Simulation summary

| Formula | Symmetry | Functional | Im(ñ) of the film at 248 nm | n_film(248 nm) |
|---|---|---|---|---|
| LiZr3TaN6 | Ia-3 | r2SCAN with the gap of HSE06, with independent particles | 1.56 | 2.80 |